First-principles data

compound  symmetry  case  theory  remark  formation energy [eV]
nickel diantimonide (NiSb₂)  Pnnm, orthorhombic  neutral Sb self-interstitial, 24-atom supercell, Ni-rich conditions  r2SCAN meta-GGA  -  3.02
ordered Ga₀.₅Al₀.₅As  Cm, monoclinic  neutral As antisite on the Ga site (site 3 of 3), supercell size: 36 atoms, reference: pure elements  r2SCAN meta-GGA  -  2.33
CeOS  P3m1, trigonal  neutral vacant Ce site (4-fold site), supercell size: 36 atoms, reference: pure elements  SevenNet-l3i5+D3(BJ) (machine-learned potential)  -  8.10
InCu7O4  C2/m  neutral Cu vacancy (site 4 of 4), 24-atom cell, from the pure elements  PET-MAD-S 1.6+D3(BJ) (machine-learned potential)  -  0.27
AlBN₂  Cm, monoclinic  neutral vacant B site (site 2 of 2), biaxially strained by -0.5% in the (001) plane (ordered-cell indices), supercell of 32 atoms, chemical potentials of the pure elements  RPBE  doubtful: it includes the strain energy of another functional's geometry  7.65
cubic zirconium nitride  -  neutral interstitial H atom, 32-atom supercell, Zr-rich conditions  DFT (PBEsol)  -  1.32
BiSbSeTe₂  P1, triclinic  neutral Te self-interstitial, supercell size: 30 atoms, reference: pure elements  DFT-LDA  doubtful: it includes the strain energy of another functional's geometry  1.06
TaTe₄W  P6̄m2, hexagonal  neutral Ta antisite on the W site, supercell size: 24 atoms, reference: pure elements  DFT-LDA  doubtful: it includes the strain energy of another functional's geometry  -0.88
Pb₂Se₃Sn  P3̄m1, trigonal  neutral interstitial Li atom, supercell size: 24 atoms, reference: pure elements  DFT (PBEsol)  -  -0.22
Au₂Pb  Fd3̄m, cubic  neutral vacant Pb site, 24-atom supercell, Pb-rich conditions  DFT (PBEsol)  doubtful  0.82
NbWSe2Te2  P-6m2  neutral Te-on-Se antisite, 24-atom cell, from the pure elements  rVV10  -  0.61
Hf₂Se₆Zr  R3̄, rhombohedral  neutral Zr self-interstitial, supercell size: 36 atoms, reference: pure elements  PBE+D3(BJ)  -  -1.49
MoSi₆W₂  Fmmm, orthorhombic  neutral vacant Si site (next to 3 Mo, 5 Si and 2 W), supercell size: 27 atoms, reference: pure elements  DFT (PBEsol)  doubtful: it includes the strain energy of another functional's geometry  3.16
anti-NiAs-type niobium nitride  -  neutral N self-interstitial, 36-atom supercell, N-rich conditions  PBE+D2  doubtful: it includes the strain energy of another functional's geometry  3.93
Hg₅In₂Te₈  I4̄m2, tetragonal  neutral Hg self-interstitial, supercell size: 30 atoms, reference: pure elements  revPBE+D3  doubtful: it includes the strain energy of another functional's geometry  1.48
Al₂Ga₂O₈Si  C2/m, monoclinic  neutral interstitial Li atom, supercell size: 39 atoms, reference: pure elements  optB88-vdW  doubtful: it includes the strain energy of another functional's geometry  0.32
C₂PbSi  P4̄m2, tetragonal  neutral Pb self-interstitial, supercell size: 32 atoms, reference: pure elements  PBE+D3  -  7.07
bismuth oxyselenide (Bi₂O₂Se)  I4/mmm, tetragonal  neutral vacant Bi site, supercell size: 25 atoms, reference: pure elements  DFT-LDA  doubtful: it includes the strain energy of another functional's geometry  4.57
HfO₈Sn₃  Cmmm, orthorhombic  neutral Hf antisite on the Sn site (site 1 of 2), supercell size: 24 atoms, reference: pure elements  DFT (PBE)  -  -5.51
ZrMoPt4Si6  Pm  neutral Pt interstitial, 24-atom cell, from the pure elements  DFT (PBEsol)  -  1.62
ordered Mg₀.₈Zn₀.₂S  C2/m, monoclinic  neutral vacant Mg site (site 1 of 2), supercell size: 30 atoms, reference: pure elements  DFT (PBE)  -  4.98
AsCdCo  P4/nmm, tetragonal  neutral vacant As site, supercell size: 24 atoms, reference: pure elements  DFT (PBEsol)  -  1.49
PbSSeSn  R3m, rhombohedral  neutral interstitial H atom, supercell size: 28 atoms, reference: pure elements  DFT-LDA  doubtful: it includes the strain energy of another functional's geometry  0.53
C11b tungsten disilicide  -  neutral vacant W site, 27-atom supercell, Si-rich conditions  PET-MAD-S 1.6 (machine-learned potential)  -  2.66
ordered Ga₀.₅Al₀.₅N  C222, orthorhombic  neutral N self-interstitial, -1.5% equibiaxial strain in (110) ∥ cubic {100}, supercell size: 32 atoms, pure elemental reservoirs  MS2  doubtful: it includes the strain energy of another functional's geometry  5.50
In2O3  R3m  neutral O vacancy (site 2 of 3), 35-atom cell, O-rich  optB88-vdW  doubtful: it includes the strain energy of another functional's geometry  3.25
ordered MgGe₀.₅Si₀.₅N₂  Pc, monoclinic  neutral Si antisite on the Ge site, supercell size: 32 atoms, reference: pure elements  rev-vdW-DF2  doubtful: it includes the strain energy of another functional's geometry  -2.62
Ce₂LaO₃  P3̄m1, trigonal  neutral vacant O site (next to 6 Ce), supercell size: 24 atoms, reference: pure elements  DFT (PBEsol)  -  6.97
BNbO4  I41/amd  neutral Nb vacancy, 36-atom cell, from the pure elements  MACE-MPA-0 (machine-learned potential)  -  15.16
IGZO (InGaZnO₄)  R3m, rhombohedral  neutral In antisite on the Zn site, supercell size: 28 atoms, reference: pure elements  DFT-LDA  doubtful: it includes the strain energy of another functional's geometry  0.57
ordered In₀.₂₅Ga₀.₇₅S  P3m1, trigonal  neutral vacant Ga site (site 2 of 3), supercell size: 32 atoms, reference: pure elements  MACE-MPA-0+D3(BJ) (machine-learned potential)  -  3.03
GaLuO₃  C2/m, monoclinic  neutral vacant Lu site, supercell size: 30 atoms, reference: pure elements  DFT (PBEsol)  doubtful  13.84